- D022 Al3Ta, Strukturbericht D0_22: r2SCAN + SOC (remark: not checked against measurements) specific Sharvin conductance, (001) plane 0.0918 ×10¹⁵ S/m², specific Sharvin conductance, (100) plane 0.0958 ×10¹⁵ S/m², specific Sharvin conductance, (110) plane 0.0927 ×10¹⁵ S/m², specific Sharvin conductance, (101) plane 0.0989 ×10¹⁵ S/m², specific Sharvin conductance, (111) plane 0.0953 ×10¹⁵ S/m², average Sharvin conductance per unit area over all plane orientations 0.0981 ×10¹⁵ S/m²
- zirconium rhodium germanide (ZrRhGe) (Pnma), r2SCAN-optimized geometry with lattice parameters b < a < c: r2SCAN + SOC specific Sharvin conductance, (001) plane 0.454 ×10¹⁵ S/m², specific Sharvin conductance, (100) plane 0.355 ×10¹⁵ S/m², specific Sharvin conductance, (010) plane 0.450 ×10¹⁵ S/m², specific Sharvin conductance, (110) plane 0.432 ×10¹⁵ S/m², specific Sharvin conductance, (101) plane 0.411 ×10¹⁵ S/m², specific Sharvin conductance, (011) plane 0.473 ×10¹⁵ S/m²
- scandium nickel silicide (Sc3Ni4Si4) (Immm), r2SCAN-relaxed structure, a < b < c: r2SCAN specific Sharvin conductance, (001) plane 0.340 ×10¹⁵ S/m², specific Sharvin conductance, (100) plane 0.410 ×10¹⁵ S/m², specific Sharvin conductance, (010) plane 0.266 ×10¹⁵ S/m², specific Sharvin conductance, (110) plane 0.381 ×10¹⁵ S/m², specific Sharvin conductance, (101) plane 0.403 ×10¹⁵ S/m², specific Sharvin conductance, (011) plane 0.290 ×10¹⁵ S/m²
- niobium telluride (Nb5Te4) (I4/m), r2SCAN-optimized geometry: HSE06 specific Sharvin conductance, (001) plane 0.398 ×10¹⁵ S/m², specific Sharvin conductance, (100) plane 0.269 ×10¹⁵ S/m², specific Sharvin conductance, (110) plane 0.271 ×10¹⁵ S/m², specific Sharvin conductance, (101) plane 0.385 ×10¹⁵ S/m², specific Sharvin conductance, (111) plane 0.375 ×10¹⁵ S/m²
- PdAl2 (Fm-3m), r2SCAN structure: r2SCAN specific Sharvin conductance, (001) plane 0.962 ×10¹⁵ S/m², specific Sharvin conductance, (110) plane 0.923 ×10¹⁵ S/m², specific Sharvin conductance, (111) plane 0.974 ×10¹⁵ S/m²
- RbIn4 intermetallic (I4/mmm), r2SCAN-optimized geometry: r2SCAN + SOC specific Sharvin conductance, (001) plane 0.175 ×10¹⁵ S/m², specific Sharvin conductance, (100) plane 0.394 ×10¹⁵ S/m², specific Sharvin conductance, (110) plane 0.367 ×10¹⁵ S/m², specific Sharvin conductance, (101) plane 0.374 ×10¹⁵ S/m², specific Sharvin conductance, (111) plane 0.357 ×10¹⁵ S/m²
- BaZn5 intermetallic (Cmcm), r²SCAN geometry, cell setting with c < b < a: r2SCAN + SOC specific Sharvin conductance, (001) plane 0.441 ×10¹⁵ S/m², specific Sharvin conductance, (100) plane 0.323 ×10¹⁵ S/m², specific Sharvin conductance, (010) plane 0.372 ×10¹⁵ S/m², specific Sharvin conductance, (110) plane 0.353 ×10¹⁵ S/m², specific Sharvin conductance, (101) plane 0.425 ×10¹⁵ S/m², specific Sharvin conductance, (011) plane 0.425 ×10¹⁵ S/m²
- sodium silicide (NaSi6) (Cmcm), r2SCAN-relaxed structure, a < b < c: PBEsol specific Sharvin conductance, (111) plane 0.421 ×10¹⁵ S/m²
- strontium silver antimonide (SrAg4Sb2) (R-3m), r2SCAN-optimized geometry: LAK specific Sharvin conductance, (0001) plane 0.0831 ×10¹⁵ S/m², specific Sharvin conductance, (10-10) plane 0.105 ×10¹⁵ S/m², specific Sharvin conductance, (11-20) plane 0.105 ×10¹⁵ S/m², specific Sharvin conductance, (10-11) plane 0.106 ×10¹⁵ S/m²
- NbS (P-6m2): HSE06 (remark: not checked against measurements) specific Sharvin conductance, (0001) plane 1.07 ×10¹⁵ S/m², specific Sharvin conductance, (10-10) plane 0.835 ×10¹⁵ S/m², specific Sharvin conductance, (11-20) plane 0.839 ×10¹⁵ S/m², specific Sharvin conductance, (10-11) plane 0.952 ×10¹⁵ S/m², average Sharvin conductance per unit area over all plane orientations 0.925 ×10¹⁵ S/m²
- SrPt5 intermetallic (P6/mmm), r2SCAN-optimized geometry: r2SCAN + SOC specific Sharvin conductance, (0001) plane 0.545 ×10¹⁵ S/m², specific Sharvin conductance, (10-10) plane 0.419 ×10¹⁵ S/m², specific Sharvin conductance, (11-20) plane 0.427 ×10¹⁵ S/m², specific Sharvin conductance, (10-11) plane 0.544 ×10¹⁵ S/m²
- SrPdIn4 intermetallic (Cmcm), r2SCAN-relaxed structure, a < c < b: HSE06 specific Sharvin conductance, (001) plane 0.415 ×10¹⁵ S/m², specific Sharvin conductance, (100) plane 0.525 ×10¹⁵ S/m², specific Sharvin conductance, (010) plane 0.367 ×10¹⁵ S/m², specific Sharvin conductance, (110) plane 0.519 ×10¹⁵ S/m², specific Sharvin conductance, (101) plane 0.494 ×10¹⁵ S/m², specific Sharvin conductance, (011) plane 0.419 ×10¹⁵ S/m²
- lithium zirconium selenide (LiZrSe2) (P-3m1), r2SCAN-optimized geometry: HSE06 (remark: the lattice has imaginary phonons at 295 K in one or more functionals) specific Sharvin conductance, (0001) plane 0.171 ×10¹⁵ S/m², specific Sharvin conductance, (10-10) plane 0.517 ×10¹⁵ S/m², specific Sharvin conductance, (11-20) plane 0.515 ×10¹⁵ S/m², specific Sharvin conductance, (10-11) plane 0.464 ×10¹⁵ S/m²
- lithium strontium germanide (LiSr2Ge3) (Fddd), r2SCAN-relaxed structure, a < b < c: HSE06 (remark: its Fermi surface is small, so slight doping could change this greatly) specific Sharvin conductance, (001) plane 0.0375 ×10¹⁵ S/m², specific Sharvin conductance, (100) plane 0.0401 ×10¹⁵ S/m², specific Sharvin conductance, (010) plane 0.0585 ×10¹⁵ S/m², specific Sharvin conductance, (110) plane 0.0470 ×10¹⁵ S/m², specific Sharvin conductance, (101) plane 0.0400 ×10¹⁵ S/m², specific Sharvin conductance, (011) plane 0.0519 ×10¹⁵ S/m²
- ordered Mg0.625Hg0.375 (P63/mcm), r2SCAN-optimized geometry: HSE06 specific Sharvin conductance, (0001) plane 0.469 ×10¹⁵ S/m², specific Sharvin conductance, (10-10) plane 0.416 ×10¹⁵ S/m², specific Sharvin conductance, (11-20) plane 0.416 ×10¹⁵ S/m², specific Sharvin conductance, (10-11) plane 0.461 ×10¹⁵ S/m²
- TiCu3 intermetallic (Pmmn), r2SCAN-relaxed structure, a < c < b: HSE06 specific Sharvin conductance, (001) plane 0.520 ×10¹⁵ S/m², specific Sharvin conductance, (100) plane 0.542 ×10¹⁵ S/m², specific Sharvin conductance, (010) plane 0.869 ×10¹⁵ S/m², specific Sharvin conductance, (110) plane 0.657 ×10¹⁵ S/m², specific Sharvin conductance, (101) plane 0.548 ×10¹⁵ S/m², specific Sharvin conductance, (011) plane 0.684 ×10¹⁵ S/m²
- Nb3Rh (Pm-3n), r2SCAN structure: HSE06 specific Sharvin conductance, (001) plane 0.451 ×10¹⁵ S/m², specific Sharvin conductance, (110) plane 0.474 ×10¹⁵ S/m², specific Sharvin conductance, (111) plane 0.501 ×10¹⁵ S/m²
- yttrium platinum silicide (YPt2Si2) (P4/nmm), r2SCAN-optimized geometry: LAK specific Sharvin conductance, (001) plane 0.437 ×10¹⁵ S/m², specific Sharvin conductance, (100) plane 0.692 ×10¹⁵ S/m², specific Sharvin conductance, (110) plane 0.679 ×10¹⁵ S/m², specific Sharvin conductance, (101) plane 0.662 ×10¹⁵ S/m², specific Sharvin conductance, (111) plane 0.662 ×10¹⁵ S/m²
- Zr5Sb3P (P63/mcm), r2SCAN-optimized geometry: r2SCAN specific Sharvin conductance, (0001) plane 0.467 ×10¹⁵ S/m², specific Sharvin conductance, (10-10) plane 0.338 ×10¹⁵ S/m², specific Sharvin conductance, (11-20) plane 0.340 ×10¹⁵ S/m², specific Sharvin conductance, (10-11) plane 0.424 ×10¹⁵ S/m²
- rhodium telluride (RhTe) (P63/mmc): r2SCAN (remark: not checked against measurements) specific Sharvin conductance, (0001) plane 0.902 ×10¹⁵ S/m², specific Sharvin conductance, (10-10) plane 0.654 ×10¹⁵ S/m², specific Sharvin conductance, (11-20) plane 0.669 ×10¹⁵ S/m², specific Sharvin conductance, (10-11) plane 0.708 ×10¹⁵ S/m², average Sharvin conductance per unit area over all plane orientations 0.725 ×10¹⁵ S/m²
- Sc4NCl6 (Pbam), structure optimized with r2SCAN, axes chosen so that b > a > c: HSE06 specific Sharvin conductance, (001) plane 0.316 ×10¹⁵ S/m², specific Sharvin conductance, (100) plane 0.0320 ×10¹⁵ S/m², specific Sharvin conductance, (010) plane 0.0320 ×10¹⁵ S/m², specific Sharvin conductance, (110) plane 0.0313 ×10¹⁵ S/m², specific Sharvin conductance, (101) plane 0.303 ×10¹⁵ S/m², specific Sharvin conductance, (011) plane 0.304 ×10¹⁵ S/m²
- Sc6Pb5 intermetallic (Ibam), structure optimized with r2SCAN, axes chosen so that b > a > c: LAK specific Sharvin conductance, (001) plane 0.166 ×10¹⁵ S/m², specific Sharvin conductance, (100) plane 0.180 ×10¹⁵ S/m², specific Sharvin conductance, (010) plane 0.164 ×10¹⁵ S/m², specific Sharvin conductance, (110) plane 0.181 ×10¹⁵ S/m², specific Sharvin conductance, (101) plane 0.178 ×10¹⁵ S/m², specific Sharvin conductance, (011) plane 0.172 ×10¹⁵ S/m²
- TiNiAs (Pnma), r2SCAN structure, axes b < a < c: r2SCAN specific Sharvin conductance, (001) plane 0.336 ×10¹⁵ S/m², specific Sharvin conductance, (100) plane 0.425 ×10¹⁵ S/m², specific Sharvin conductance, (010) plane 0.302 ×10¹⁵ S/m², specific Sharvin conductance, (110) plane 0.332 ×10¹⁵ S/m², specific Sharvin conductance, (101) plane 0.400 ×10¹⁵ S/m², specific Sharvin conductance, (011) plane 0.304 ×10¹⁵ S/m²
- CsCl-type NiBe: PBEsol (remark: not checked against measurements; the lattice has imaginary phonons at 295 K in one or more functionals) specific Sharvin conductance, (001) plane 1.05 ×10¹⁵ S/m², specific Sharvin conductance, (110) plane 1.03 ×10¹⁵ S/m², specific Sharvin conductance, (111) plane 1.07 ×10¹⁵ S/m², average Sharvin conductance per unit area over all plane orientations 1.05 ×10¹⁵ S/m²